First-principles data

Q: What does optB88-vdW give for Ba4Sr3MgSi4 in Pm (remark: doubtful: it includes the strain energy of another functional's geometry)?
A: The E_mix (ref. BaSrSi and BaMgSi, both Pnma) is 14.11 meV atom⁻¹.